Computed values

Compound; Case; Method; Remark; Result
HfO2/SiO2 gate stack on Si0.75Ge0.25(001) biaxially strained to Si; "Hf atom (bonded to 5 O at 1.89 to 2.19 Å; 2.8 Å into the amorphous HfO2 from the SiO2/HfO2 interface nearest the channel's lower face) in a stack"; r²SCAN ΔSCF on HSE06 geometries; "atoms' shifts narrowly missed their lab check; one small model of the interface; the alloy is an ordered stand-in; a final state kept from drawing electrons into an empty level; the frozen core made Hf's shifts 21% too large in test molecules"; ΔEB(Hf 4f) referenced to the average line position inside the a-HfO2 layer -0.07 eV
monoclinic HfO2(001) on amorphous SiO2; "Hf atom (bonded to 7 O at 2.00 to 2.80 Å; 4.0 Å from the defect's centre; 1.5 Å into the monoclinic HfO2 from the interface) at an O vacancy with added N (charge +3; 0.6 Å into the amorphous SiO2 from the interface) in a stack"; r²SCAN ΔSCF on HSE06 geometries; "atoms' shifts narrowly missed their lab check; one small model of the interface; includes a wider rearrangement of the stack; atoms move off their sites; the atoms were relaxed in a higher electronic state; the frozen core made Hf's shifts 21% too large in test molecules"; ΔBE (Hf 4f, same atom, with defect minus without) 0.89 eV
β-silicon nitride; Hf–Hf complex (Hf_Si–Hf_Si), charge 0, atom: Hf with 5 N at 1.98 to 2.65 Å, part of the defect; HSE06 ΔSCF on r²SCAN geometries; "such values missed their lab check, which had only other elements; the frozen core may make Hf's shifts 10 to 20% too large"; ΔEB(Hf 4f) relative to Hf_Si (q = 0) -0.15 eV
m-hafnium oxide; H–Ba complex (H_i–Ba_Hf), charge -3, on the O site with 3 Hf at 2.04 to 2.14 Å, atom: Hf with 7 O at 1.96 to 2.33 Å and 1 H at 2.03 Å, 2.0 Å from the defect; r²SCAN ΔSCF; "such values missed their lab check, which had only other elements; the frozen core may make Hf's shifts 10 to 20% too large"; "Hf 4f core-electron binding energy shift (ΔCEBE) relative to the pristine lattice -1.04 eV; initial-state contribution to the Hf 4f core-level shift relative to the perfect crystal -0.90 eV; final-state term of the Hf 4f CLS (referenced to the defect-free bulk) -0.14 eV"
(010)-oriented monoclinic HfO2 between (110)-oriented tungsten electrodes with an additional 5.6 oxygen atoms per square nanometre; "Hf atom (bonded to 6 O at 1.96 to 2.61 Å; 2.8 Å from the defect's centre; 2.8 Å into the monoclinic HfO2(010) from the electrode's outer plane) at an O vacancy (3.9 Å into the monoclinic HfO2(010) from the electrode's outer plane) in a stack"; PBEsol ΔSCF on r²SCAN geometries; "atoms' shifts narrowly missed their lab check; one small model of the interface; includes a wider rearrangement of the stack; without the defect, a final state screened by an electron from the metal, up to 1 eV under the poorly screened one; a final state screened by an electron from the metal, up to 1 eV under the poorly screened one; the frozen core made Hf's shifts 21% too large in test molecules"; "ΔBE (Hf 4f, same atom, with defect minus without) -0.97 eV; initial-state contribution to the Hf 4f core-level shift relative to the same atom without the defect -0.72 eV; core-hole screening contribution to the Hf 4f shift with respect to the same atom in the absence of the defect -0.25 eV"
amorphous HfO2 on amorphous InGaZnO4; "Hf atom (bonded to 6 O at 1.96 to 2.41 Å; 2.8 Å from the defect's centre; 4.6 Å into the amorphous HfO2 from the interface) at interstitial H (charge +1; 3.3 Å into the amorphous HfO2 from the interface) in a stack"; HSE06 ΔSCF; "atoms' shifts narrowly missed their lab check; one small model of the interface; the frozen core made Hf's shifts 21% too large in test molecules"; EB − ⟨EB⟩ for Hf 4f (average taken inside the amorphous HfO2 without the defect) 0.29 eV
amorphous HfO2 on monolayer WSe2; "Hf atom (bonded to 6 O at 2.01 to 2.18 Å; 2.2 Å from the defect's centre; 6.0 Å into the amorphous HfO2 from the interface) at an O vacancy (charge +2; 6.4 Å into the amorphous HfO2 from the interface) in a stack"; HSE06 ΔSCF on HSE06+D3(BJ) geometries; "atoms' shifts narrowly missed their lab check; one small model of the interface; includes a wider rearrangement of the stack; an unsure alignment; atoms move off their sites; the defect has rebonded away from its first site; the frozen core made Hf's shifts 21% too large in test molecules"; EB − ⟨EB⟩ for Hf 4f (average taken inside the amorphous HfO2 without the defect) 0.19 eV
amorphous HfO2 on single-layer WS2; "Hf atom (bonded to 6 O at 1.93 to 2.41 Å; 2.5 Å from the defect's centre; 6.1 Å into the amorphous HfO2 from the interface) at an O vacancy (charge +2; 4.2 Å into the amorphous HfO2 from the interface) in a stack"; HSE06 ΔSCF on HSE06+D3(BJ) geometries; "atoms' shifts narrowly missed their lab check; one small model of the interface; the frozen core made Hf's shifts 21% too large in test molecules"; EB − ⟨EB⟩ for Hf 4f (average taken inside the amorphous HfO2 without the defect) 0.49 eV
o-Hf0.5Zr0.5O2(100)/a-SiO2 heterostructure; "Hf atom (bonded to 6 O at 1.97 to 2.70 Å and 1 N at 2.05 Å; bonded to the added N; 1.3 Å into the orthorhombic Hf0.5Zr0.5O2 from the interface) at an O vacancy with added N (charge -1; 0.3 Å into the orthorhombic Hf0.5Zr0.5O2 from the interface) in a stack"; HSE06 ΔSCF; "atoms' shifts narrowly missed their lab check; one small model of the interface; the alloy is an ordered stand-in; the frozen core made Hf's shifts 21% too large in test molecules"; Hf 4f BE shift with respect to the mean line of pristine o-Hf0.5Zr0.5O2 -0.90 eV
HfO2/SiO2 on Si(110); "Hf atom (bonded to 6 O at 1.89 to 2.72 Å; 5.2 Å from the defect's centre; 2.2 Å into the amorphous HfO2 from the SiO2/HfO2 interface nearest the channel's lower face) at interstitial H (charge -1; 3.7 Å into the amorphous HfO2 from the SiO2/HfO2 interface nearest the channel's lower face) in a stack"; PBEsol ΔSCF on HSE06 geometries; "atoms' shifts narrowly missed their lab check; one small model of the interface; includes a wider rearrangement of the stack; a final state kept from drawing electrons into an empty level; the frozen core made Hf's shifts 21% too large in test molecules"; "EB − ⟨EB⟩ for Hf 4f (average taken inside the amorphous HfO2 without the defect) -0.11 eV; Hf 4f binding energy shift due to initial-state effects, relative to the line averaged over the interior of the amorphous HfO2 before the defect is introduced -0.18 eV; screening contribution to the Hf 4f binding-energy shift with respect to the average inside the a-HfO2 without the defect 0.07 eV"